Calculated properties

Au5In (space group R32) by DFT (r2SCAN) → ρλ product along the least favorable axis 10.7 ×10⁻¹⁶ Ω m²
tetragonal Y₅Mg₄In (space group P4/mmm, #123) by DFT (r2SCAN) → ρλ product along the least favorable axis 40.0 ×10⁻¹⁶ Ω m², degree of transport spin polarisation 2 %
Au2Zn2In (space group P4/mbm) by DFT (r2SCAN) → ρλ product along the least favorable axis 11.7 ×10⁻¹⁶ Ω m²
SrPt4Ga2 (space group P42/mnm) by DFT (r2SCAN) → ρλ product along the least favorable axis 26.0 ×10⁻¹⁶ Ω m²